DFT (PBEsol) gives Cu6SnGe (P4/mmm) a bulk modulus of 138 GPa.

PET-OMat-S (machine-learned potential) gives FeNO4 (C2) a bulk modulus of 40 GPa.

MACE-MPA-0 (machine-learned potential) gives Cd2CoHgTe4 (Pmm2) a bulk modulus of 38 GPa.

SOGGA gives In2Al4As5P (P3m1) a bulk modulus of 70 GPa.

MACE-MPA-0 (machine-learned potential) predicts that Ru2CuAl6 (C2/m) (C2/m ordering) has a bulk modulus of 108 GPa.

MACE-MPA-0 (machine-learned potential) predicts that TaNi4Al5 (P4/mmm) has a bulk modulus of 174 GPa.

PET-OMAD-S (machine-learned potential) gives TiVGe2 (Pmm2) a bulk modulus of 143 GPa.

DFT (PBEsol) gives LiVRuSi (F-43m) a bulk modulus of 193 GPa.